Computed values

## Ti5MoSb2 (P-4m2)
r2SCAN meta-GGA results
volume: 17 Å³ per atom

## CaHfIr (P4/nmm)
PET-OMat-S (machine-learned potential) results
volume: 25 Å³ per atom

## Be3HgTe4 (P-43m), biaxial ε_∥ = +1.5%, (110) plane
r2SCAN meta-GGA results
remark: doubtful
one-third of the trace of the high-frequency dielectric tensor: 8.156
directionally averaged long-wavelength refractive index: 2.856

## MgIn2ZrN4 (I-42m)
TM results
m_e*: 0.32 mₑ

## Ba2LaRuO6 (R-3), biaxial ε_∥ = -1.5%, (0001) plane
HISS results
remark: not the ground state
frequency of the lowest Γ-point optical mode (negative values denote imaginary frequencies): -53.22 1/cm

## TiZrSSe3 (P3m1), at the lattice parameters of TiMoSSe3
r²SCAN+D3(BJ) results
average nearest-neighbour interatomic distance: 2.539 Å
average Zr-site bond length (6 nearest neighbors): 2.623 Å

## CaCuGaAl2 (I4mm)
r2SCAN meta-GGA results
room-temperature resistivity: 9 micro-ohm cm

## RbLi2Bi (Pmmn), at the lattice parameters of CsLi2Bi
WC results
remark: doubtful: differences from other cells or methods may come from unequal k-meshes, smearings or other settings
max. Γ phonon freq. (computed cell): 380.2 1/cm

## ScRh2Ag (P4/mmm)
HSE06 hybrid DFT results
elastic stiffness c13: 138.8 GPa
elastic stiffness c33: 215.1 GPa
elastic stiffness c44: 89.73 GPa
Poisson's ratio ν_H in the Hill approximation: 0.323
longitudinal wave velocity of the polycrystalline aggregate: 5.082 km s⁻¹
polycrystalline shear wave velocity: 2.599 km s⁻¹

## FrTl2NbS4 (I-42m), +1.6% axial strain in the [110] direction
DFT (PBEsol) results
remark: without LO-TO splitting
highest phonon wavenumber at q = 0 (without LO–TO splitting): 420 1/cm

## SrMg2N2 (P-3m1), -1.5% axial strain in the [1-100] direction
GLLB-SC results
calculated smallest direct gap: 3.868 eV

## NaZr2PTe2 (R-3m)
r2SCAN meta-GGA results
frequency of the lowest Γ-point optical mode (negative values denote imaginary frequencies): 77.66 1/cm

## ZrZnSn2 (P4/mmm)
DFT-LDA results
DOS near E_F (about ±0.2 eV): 0.564 states/eV per atom
average electron speed at the Fermi level: 6.606 10⁵ m/s

## InAlO3 (R3m), at 12 GPa
DFT (PBEsol) results
volume: 10 Å³ per atom

## RbScGeBr6 (P312)
HSE06+BSE results
binding energy of the lowest zero-momentum exciton: 1.045 eV
lowest bright exciton energy: 2.832 eV
index of refraction n at a wavelength of 589 nm accounting for electron-hole attraction: 2.268

## Cs2Ba2AsSb (P4mm), pressure: 2 GPa
DFT (PBEsol) results
frequency of the lowest Γ-point optical mode (negative values denote imaginary frequencies): 28.01 1/cm

## In5As4Sb (I-4m2), +1.6% axial strain in the [001] direction
GFN1-xTB (tight binding) results
remark: without LO-TO splitting
highest phonon wavenumber at q = 0 (without LO–TO splitting): 234 1/cm

## B2 rhodium aluminide (Pm-3m), -1% axial strain in the [110] direction
DFT (PBEsol) results
DOS near E_F (about ±0.2 eV): 0.295 states/eV per atom
average electron speed at the Fermi level: 5.391 10⁵ m/s
strain energy: 1.164 meV per atom
uniaxial normal stress (compression negative): -2.842 GPa

## SiSn (Pmma), biaxial ε_∥ = +2.4%, (001) plane
HSE06 hybrid DFT results
calculated bandgap energy: 0.2 eV

## B6Sb5P (P31m)
r²SCAN+D3(BJ)-ATM results
volume: 17 Å³ per atom

## Ga4P3Sb (I-42m)
PET-OMat-S (machine-learned potential) results
κ_l,avg (300 K): 27.66 W/m-K
phonon thermal conductivity perpendicular to the c-axis at 300 K: 29.28 W/m-K
c-axis lattice thermal conductivity at 300 K: 24.43 W/m-K
isotopically pure lattice thermal conductivity κ_pure at 300 K, averaged over x, y and z: 28.96 W/m-K

## 9R-zinc sulphide
r²SCAN+D4 results
calculated smallest direct gap: 2.805 eV
lab value: ZnS (sphalerite, F-43m): band gap 3.54 eV (298 K)

## CsRbAuF6 (Cm), +3% equibiaxial strain in (010), other strain components zero
DFT (PBEsol) results
remark: without LO-TO splitting
highest phonon wavenumber at q = 0 (without LO–TO splitting): 566 1/cm

## cadmium metastannate (R3c)
HSE06 hybrid DFT results
volume: 12 Å³ per atom